Ba-Pt-Zn compound BaPt₂Zn₂ [I4/mmm, no. 139], external pressure of 2 GPa by r2SCAN meta-GGA → lattice constant a 4.326 Å, lattice constant c 10.93 Å, density 10.69 g/cm³, mean distance to the nearest neighbour 2.722 Å, shortest distance from Pt to its first shell of neighbours 2.567 Å, longest distance from Pt to its first shell of neighbours 2.701 Å
Sn5S2Se3 [Immm] by HSE06 hybrid DFT → energy of formation -0.37 eV/atom
MgYLu2O [P4/mmm] by vdW-DF-cx → computed band gap 0.00 eV
NaTaN2 [R-3m] by r2SCAN meta-GGA → computed smallest direct gap 2.190 eV
W-Pt compound WPt₅ [R32, no. 155] by EAM (force field) → elastic constant C44 27.93 GPa, Poisson's ratio (Hill average) 0.411, longitudinal speed of sound in a polycrystal 3.745 km/s, transverse speed of sound in a polycrystal 1.458 km/s, elastic Debye temperature 196.6 K
silver copper vanadium oxide AgCuV₂O₄ [P6̄m2, no. 187] by r2SCAN meta-GGA (remark: doubtful) → energy of formation -1.80 eV/atom
Mo2AsP [Pmn21] by r2SCAN+SOC → volume 15.4 Å³/atom
zirconium gallium iron nitride Zr₆Ga₂FeN₃ [C2/m, no. 12] by r2SCAN meta-GGA → volume 16.0 Å³/atom